When the O atom (of those within 4 Å) whose 1s level changes most at an O vacancy holding one H (charge -1; with two electrons trapped on metals) in non-crystalline In–Ga–Zn oxide with [In]:[Ga]:[Zn] = 1:2:1 is calculated with LAK ΔSCF on r2SCAN geometries (remark: not checked against measurements; a learned potential made the glass; without the cell's charged background, about 0.2 eV higher per unit of positive charge; some sites may ionize in a larger cell; some sites aren't minima in HSE06; some sites include a lasting rearrangement of the glass; most sites are probably less stable than at charge +1), the O 1s ⟨ΔEb⟩ over 28 sites (zero at the mean O binding energy of the film without defects) is -0.39 eV, the O 1s core-level binding energy shift relative to the O average in the defect-free film (minimum over 28 sites) is -1.30 eV, the maximum ΔEB(O 1s) over 28 sites, referenced to the mean for O in the defect-free film is 0.51 eV, the site-averaged oxygen 1s core-electron binding energy shift (ΔCEBE) for the 5 sites bonded to 2 gallium and 1 zinc atoms, relative to the oxygen mean in the defect-free film is -0.43 eV, the site-averaged oxygen 1s core-electron binding energy shift (ΔCEBE) for the 5 sites bonded to 1 indium and 2 gallium atoms, relative to the oxygen mean in the defect-free film is -0.29 eV and the O 1s core-level shift (CLS) averaged over the 4 sites with 1 In, 1 Ga and 1 Zn as bonded neighbours, referenced to the mean O binding energy in the defect-free film is -0.51 eV.
When an O atom (of a hydroxyl; neighbours Zn at 2.01 Å (which has 4 O), In at 2.08 Å (5 O), Zn at 2.30 Å (5 O); H at 1.000 Å; 1.0 Å from the defect) at interstitial H (charge -1; as a hydroxyl; nearest metals Zn at 2.5 Å, Zn at 2.6 Å, In at 2.7 Å, In at 2.7 Å and In at 2.8 Å) in amorphous oxide of In and Zn in the atomic ratio 5:1 is calculated with r2SCAN ΔSCF (remark: a learned potential made the glass; it may ionize in a larger cell; metals trap two of the electrons, and in HSE06 such forms are almost never as stable as charge +1; without the cell's charged background, about 0.2 eV higher per unit of positive charge), the XPS chemical shift ΔEb of the O 1s level relative to its mean in the defect-free film is 0.43 eV.
When an O atom (neighbours Ga at 1.89 Å (which has 4 O), Ga at 1.99 Å (5 O), In at 2.20 Å (6 O), In at 2.31 Å (7 O); 2.47 Å from the defect) at interstitial H (charge -1; as H on metal; nearest metals Ga at 1.7 Å, In at 2.0 Å, Ga at 2.6 Å, In at 3.6 Å and Ga at 3.7 Å) in amorphous oxide of In and Ga in the atomic ratio 3:1 is calculated with r2SCAN ΔSCF (remark: not checked against measurements; a learned potential made the glass; usually not the lowest form at this charge; without the cell's charged background, about 0.2 eV higher per unit of positive charge), the XPS chemical shift ΔEb of the O 1s level relative to its mean in the defect-free film is -0.08 eV.
When the O atom (of those within 4 Å) whose 1s level changes most at an O vacancy holding one H (charge -1; with two electrons trapped on metals) in amorphous In-Ga-Zn oxide (In:Ga:Zn = 3:2:1) is calculated with r2SCAN ΔSCF (remark: not checked against measurements; a learned potential made the glass; without the cell's charged background, about 0.2 eV higher per unit of positive charge; most sites may ionize in a larger cell; some sites include a lasting rearrangement of the glass; most sites are probably less stable than at charge +1), the O 1s ⟨ΔEb⟩ over 32 sites (zero at the mean O binding energy of the film without defects) is -0.31 eV, the O 1s core-level binding energy shift relative to the O average in the defect-free film (minimum over 32 sites) is -1.04 eV, the maximum ΔEB(O 1s) over 32 sites, referenced to the mean for O in the defect-free film is 0.76 eV, the site-averaged oxygen 1s core-electron binding energy shift (ΔCEBE) for the 8 sites bonded to 2 indium and 1 gallium atoms, relative to the oxygen mean in the defect-free film is -0.40 eV, the O 1s core-level shift (CLS) averaged over the 3 sites with 2 In, 1 Ga and 1 Zn as bonded neighbours, referenced to the mean O binding energy in the defect-free film is 0.11 eV and the mean O 1s core-level binding-energy shift over the 4 sites bonded to 3 In (relative to the O mean in the defect-free film) is -0.88 eV.
When an O atom (bonded to 1 Si at 1.71 Å and 2 Hf at 2.11 to 2.17 Å; 3.4 Å from the defect's centre; at the interface) at interstitial H (charge +1; 1.5 Å into the amorphous SiO2 from the interface) in a stack of m-phase HfO2(001) on an amorphous SiO2 layer is calculated with HSE06 ΔSCF (remark: atoms' shifts narrowly missed their lab check; one small model of the interface), the O 1s XPS chemical shift from the mean line inside the monoclinic HfO2 layer of the defect-free stack is 0.56 eV.
We ran r2SCAN ΔSCF on a defect pair of Si on the Al site and an O interstitial in corundum (Al2O3) (charge -3, atom: O with 4 Al at 1.77 to 2.02 Å and 3 O at 2.15 to 2.30 Å, part of the defect) (remark: such values missed their lab check) and found that its O 1s core-level binding energy shift from the defect-free crystal is -2.55 eV, its initial-state contribution to the O 1s core-level shift relative to the perfect crystal is -2.51 eV and its final-state relaxation contribution to the O 1s BE shift from the perfect-lattice value is -0.04 eV.
When an O atom (bonded to 3 Al at 1.76 to 1.82 Å; 2.6 Å from the defect's centre; 2.9 Å into the amorphous Al2O3 from the interface) at an O vacancy (charge 0; 5.2 Å into the amorphous Al2O3 from the interface) in a stack of bilayer of a-Al2O3 on top of a-SiO2 is calculated with PBEsol ΔSCF on HSE06 geometries (remark: atoms' shifts narrowly missed their lab check; one small model of the interface), the O 1s binding energy shift relative to the average inside the defect-free amorphous Al2O3 is 0.59 eV, the initial-state O 1s CLS vs. the mean line of the defect-free a-Al2O3 interior is 0.73 eV and the screening contribution to the O 1s binding-energy shift with respect to the average inside the a-Al2O3 without the defect is -0.14 eV.
When an O atom (in C2F3O2; bonded to C, and to Zr of the surface; one of 2 alike) of reacted CF3COOH (split into C2F3O2 (on Zr) and H (on O)) on bare (-111) surface of monoclinic ZrO2 (0.75 nm⁻² coverage) is calculated with PBEsol ΔSCF on r2SCAN+rVV10 geometries (remark: not checked against measurements; other products may be lower), the O 1s core-level shift (CLS) from the line of O bound to C in gas-phase CF3COOH is -2.04 eV.
We ran HSE06 ΔSCF on an O atom (bonded to 1 Si at 1.62 Å, 1 Zr at 2.17 Å and 1 Hf at 2.45 Å; 2.9 Å from the defect's centre; 0.2 Å into the amorphous SiO2 from the interface) at an O vacancy with added Cl (charge +1; 0.6 Å into the orthorhombic Hf0.5Zr0.5O2 from the interface) in a stack of o-phase Hf0.5Zr0.5O2(100) on an amorphous SiO2 layer (remark: atoms' shifts narrowly missed their lab check; one small model of the interface; the alloy is an ordered stand-in; includes this model's interface dipole) and found that its O 1s BE shift with respect to the mean line of pristine o-Hf0.5Zr0.5O2 is 0.82 eV.
When an O atom (neighbours Zn at 1.90 Å (which has 4 O), Zn at 1.92 Å (4 O), Zn at 1.99 Å (4 O), In at 2.19 Å (5 O)) in non-crystalline In–Ga–Zn oxide with [In]:[Ga]:[Zn] = 2:1:3 (quenched sample no. 7, free of defects) is calculated with HSE06 ΔSCF on r2SCAN geometries (remark: not checked against measurements; a learned potential made the glass), the XPS chemical shift ΔEb of the O 1s level relative to its mean in the defect-free film is 0.22 eV.
When an O atom (bonded to 3 Hf at 2.02 to 2.23 Å; 0.6 Å from the defect's centre; 3.7 Å into the amorphous HfO2 from the interface) at an O vacancy (charge +2; 3.7 Å into the amorphous HfO2 from the interface) in a stack of amorphous HfO2 on amorphous InGaZn4O7 is calculated with PBEsol ΔSCF on HSE06 geometries (remark: atoms' shifts narrowly missed their lab check; one small model of the interface; includes a wider rearrangement of the stack; atoms move off their sites; the defect has rebonded away from its first site), the O 1s binding energy shift relative to the average inside the defect-free amorphous HfO2 is 0.57 eV, the initial-state O 1s CLS vs. the mean line of the defect-free a-HfO2 interior is 0.56 eV and the screening contribution to the O 1s binding-energy shift with respect to the average inside the a-HfO2 without the defect is 0.01 eV.
When an O atom (neighbours Zn at 1.98 Å (which has 4 O), Ga at 2.01 Å (5 O), In at 2.14 Å (5 O), In at 2.37 Å (4 O); 2.31 Å from the defect) at an O vacancy with one H 4.0 Å away (charge -1; as H on metal; the missing O was bonded to 2 In and 2 Zn; the metals nearest to the vacant site are In at 1.3 Å, In at 1.7 Å, In at 2.8 Å, Zn at 3.8 Å and Ga at 3.8 Å) in non-crystalline In–Ga–Zn oxide with [In]:[Ga]:[Zn] = 3:1:2 is calculated with LAK ΔSCF on r2SCAN geometries (remark: not checked against measurements; a learned potential made the glass; metals trap two of the electrons, and in HSE06 such forms are almost never as stable as charge +1; without the cell's charged background, about 0.2 eV higher per unit of positive charge), the XPS chemical shift ΔEb of the O 1s level relative to its mean in the defect-free film is -0.91 eV.
We ran r2SCAN ΔSCF on HSE06 geometries on an O atom (bonded to 2 Al at 1.74 Å and 1 Zr at 2.50 Å; 1.7 Å from the defect's centre; 1.8 Å into the amorphous Al2O3 from the interface) at an O vacancy (charge +2; 3.0 Å into the amorphous Al2O3 from the interface) in a stack of amorphous ZrO2 on amorphous Al2O3 (remark: atoms' shifts narrowly missed their lab check; one small model of the interface; includes a wider rearrangement of the stack) and found that its ΔBE (O 1s, same atom, with defect minus without) is 0.40 eV.
When an O atom (of a hydroxyl; neighbours Zn at 2.07 Å (which has 5 O), Zn at 2.17 Å (4 O), In at 2.21 Å (5 O); H at 0.982 Å; 0.98 Å from the defect) at interstitial H (charge -1; as a hydroxyl; nearest metals In at 2.4 Å, In at 2.5 Å, Zn at 2.6 Å, Zn at 2.8 Å and In at 3.0 Å) in amorphous oxide of In and Zn in the atomic ratio 1:3 is calculated with r2SCAN ΔSCF (remark: a learned potential made the glass; it may ionize in a larger cell; metals trap two of the electrons, and in HSE06 such forms are almost never as stable as charge +1; without the cell's charged background, about 0.2 eV higher per unit of positive charge), the XPS chemical shift ΔEb of the O 1s level relative to its mean in the defect-free film is 1.05 eV.
When an O atom (neighbours Zn at 1.82 Å (which has 3 O), Zn at 1.93 Å (4 O), Zn at 1.95 Å (5 O); 3.61 Å from the defect) at an O vacancy (charge +2; the missing O was bonded to 2 Ga and 2 Zn; nearest metals Zn at 2.1 Å, Ga at 2.5 Å, Ga at 2.6 Å, Ga at 2.6 Å and Zn at 2.7 Å) in amorphous oxide of Ga and Zn in the atomic ratio 1:2 is calculated with LAK ΔSCF on r2SCAN geometries (remark: not checked against measurements; a learned potential made the glass; without the cell's charged background, about 0.2 eV higher per unit of positive charge), the XPS chemical shift ΔEb of the O 1s level relative to its mean in the defect-free film is -0.95 eV.
We ran r2SCAN ΔSCF on r2SCAN+rVV10 geometries on an O atom (in Cl3HMoO2; bonded to O and Mo) of the adsorbed product of the step O-MoCl4* + H2O2 → O-MoCl3(OOH)* + HCl (earlier: MoCl5 binds at O-H and loses Cl as HCl) on (101) face of alpha-cristobalite SiO2 carrying 4.9 hydroxyls per square nanometre as single silanols (0.61 nm⁻² coverage) (remark: not checked against measurements; the product may have lower forms; less sure, as electrons probably drifted into a level that the hole pulls down) and found that its O 1s CLS vs. gaseous H2O2 (O site bonded to H and O) is -1.66 eV and its core-hole screening contribution to the O 1s binding-energy shift relative to O bonded to H and O in gaseous H2O2 is -3.20 eV.
We ran HSE06 ΔSCF on an O atom (bonded to 2 Si at 1.60 to 1.71 Å with an angle of 128°; 2.2 Å from the defect's centre; 4.1 Å into the amorphous SiO2 from the interface at the Si face (0001) of 4H-SiC) at interstitial H (charge -1; 2.1 Å into the amorphous SiO2 from the interface at the Si face (0001) of 4H-SiC) in a stack of SiO2 (nitrided) on SiC (4H polytype, polar planes) (remark: atoms' shifts narrowly missed their lab check; one small model of the interface) and found that its O 1s binding energy shift relative to the average inside the defect-free amorphous SiO2 is -2.13 eV.
We ran PBEsol ΔSCF on r2SCAN geometries on an O atom (bonded to 2 Hf at 1.92 to 2.12 Å and 1 Mg at 1.95 Å; bonded to the added Mg; 3.4 Å into the monoclinic HfO2(001) from the electrode's outer plane) at Mg on Hf's site (2.9 Å into the monoclinic HfO2(001) from the electrode's outer plane) in a stack of Ti3AlC(001)/m-HfO2(001)/Ti3AlC(001) stack (remark: atoms' shifts narrowly missed their lab check; one small model of the interface; the stack's own moments are left out) and found that its ΔBE (O 1s, same atom, with defect minus without) is -0.41 eV, its O 1s initial-state shift referenced to the same atom without the defect is -0.54 eV and its O 1s chemical shift due to final-state effects, relative to the same atom in the defect-free system is 0.13 eV.
We ran LAK ΔSCF on r2SCAN geometries on an O atom (neighbours Zn at 1.94 Å (which has 4 O), Ga at 1.99 Å (4 O), Zn at 2.09 Å (4 O), In at 2.16 Å (5 O); 2.35 Å from the defect) at an O vacancy holding one H (charge +1; as H on metal; the missing O was bonded to 2 Ga and 2 Zn; nearest metals Ga at 1.8 Å, Ga at 1.9 Å, Zn at 2.5 Å, Zn at 2.7 Å and Zn at 3.3 Å) in non-crystalline In–Ga–Zn oxide with [In]:[Ga]:[Zn] = 1:1:4 (remark: not checked against measurements; a learned potential made the glass; includes a lasting rearrangement of the glass; without the cell's charged background, about 0.2 eV higher per unit of positive charge) and found that its XPS chemical shift ΔEb of the O 1s level relative to its mean in the defect-free film is 0.42 eV.
When an O atom (bonded to 3 Zn at 1.96 to 2.07 Å and 1 In at 2.15 Å; 2.7 Å from the defect's centre; 2.8 Å into the amorphous InGaZn4O7 from the interface) at an O vacancy (charge 0; 2.2 Å into the amorphous InGaZn4O7 from the interface) in a stack of bilayer of a-Al2O3 on top of a-InGaZn4O7 is calculated with PBEsol ΔSCF on HSE06 geometries (remark: atoms' shifts narrowly missed their lab check; one small model of the interface), the O 1s binding energy shift relative to the average inside the defect-free amorphous InGaZn4O7 is -0.39 eV, the initial-state O 1s CLS vs. the mean line of the defect-free a-InGaZn4O7 interior is -0.34 eV and the screening contribution to the O 1s binding-energy shift with respect to the average inside the a-InGaZn4O7 without the defect is -0.05 eV.
We ran all-electron r2SCAN ΔSCF on r2SCAN+rVV10 geometries on an O atom (bonded to C; one of 2 alike) of gaseous dicarbonyl(cyclopentadienyl)cobalt (CoCp(CO)2) (isolated molecular species) and found that its shift in O 1s core ionisation energy relative to oxygen attached to 2 H in H2O gas is -0.89 eV.
When an O atom (in O3Ru; bonded to Ru) of the adsorbed product of the step RuO4 → RuO3* + O* on bare (111)-oriented iridium surface (0.98 nm⁻² coverage) is calculated with r2SCAN ΔSCF on r2SCAN+rVV10 geometries (remark: not checked against measurements; the product may have lower forms), the O 1s BE shift (after adding the work function of the surface without adsorbates, reference: O attached to Ru in RuO4 vapor) is -4.47 eV, the O 1s BE shift, initial-state part (adsorbate-free surface WF added, reference: O bonded to Ru in gas-phase RuO4) is -0.94 eV and the O 1s BE shift due to final-state effects, referenced to O bound to Ru in RuO4 vapor (WF of the adsorbate-free surface added to the BE) is -3.53 eV.
When an O atom (of a hydroxyl; neighbours Zn at 2.06 Å (which has 5 O), Zn at 2.07 Å (4 O), Zn at 2.10 Å (3 O); H at 0.970 Å; 0.97 Å from the defect) at interstitial H (charge -1; as a hydroxyl; nearest metals Zn at 2.3 Å, Zn at 2.3 Å, Zn at 2.4 Å, Zn at 2.4 Å and Zn at 2.5 Å) in amorphous oxide of Ga and Zn in the atomic ratio 1:5 is calculated with r2SCAN ΔSCF (remark: a learned potential made the glass; it may ionize in a larger cell; metals trap two of the electrons, and in HSE06 such forms are almost never as stable as charge +1; includes a lasting rearrangement of the glass; without the cell's charged background, about 0.2 eV higher per unit of positive charge), the XPS chemical shift ΔEb of the O 1s level relative to its mean in the defect-free film is 0.64 eV.
When an O atom (in C2H7OSn; bonded to H and Sn, and to Zn of the surface; donating an H bond to O) of the adsorbed product of the step O-SnMe3* + H2O → O-SnMe2(OH)* + CH4 (earlier: SnMe4 binds at O-H and loses Me as CH4) on hydroxylated wz-ZnO(0001) (5.6 μ-OH nm⁻²) (0.92 nm⁻² coverage) is calculated with r2SCAN ΔSCF on r2SCAN+rVV10 geometries (remark: not checked against measurements; the slab has an unscreened polarization field; the product may have lower forms), the shift in O 1s core ionisation energy relative to oxygen attached to 2 H in H2O gas is -5.44 eV, the O 1s binding-energy shift excluding final-state relaxation, relative to O coordinated to 2 H in gaseous H2O is -1.63 eV and the O 1s core-level shift minus its initial-state part, relative to O bonded to 2 H in gas-phase H2O is -3.81 eV.